RuO2 (C2/m)
functional: r2SCAN
mean distance from the Ru site to its 6 nearest neighbours: 1.972 Å

Zr2Ta2NbRu (C2/m)
functional: r2SCAN
mean distance from the Ru site to its 6 nearest neighbours: 2.676 Å

CuRuI6 (C2/m)
functional: r2SCAN+D3(BJ)
mean distance from the Ru site to its 6 nearest neighbours: 2.671 Å